Computed values

DFT (PBEsol) predicts that MgTaVO6 (Amm2) (remark: doubtful) has a mean nearest-neighbor distance dNN(Ta) of 1.739 angstrom.